First-principles data

Formula, Symmetry, System, Functional, Result
InPtNd, "P-62m, No. 189", -, MACE-MPA-0 (machine-learned potential), atomic volume 23 A^3/atom
Al2B5N7, "Cm, No. 8", "neutral B vacancy (V_B) (site 1 of 3), 42-atom simulation cell, with respect to the elemental phases", rVV10, energy of formation 7.1 eV
W4SeS7, Cm, -, r²SCAN+D3(BJ), harmonic average of the effective mass of holes over crystal directions 0.667 m_e; mixing enthalpy with respect to P63/mmc WSe2 and P63/mmc WS2 2.306 meV/atom
L21 GaNi2Sc, -, "(110) face, 8.4-Å-thick slab", HSE12s, density of electronic states g(E) within roughly 0.2 eV on either side of the Fermi level 0.510 states/eV per atom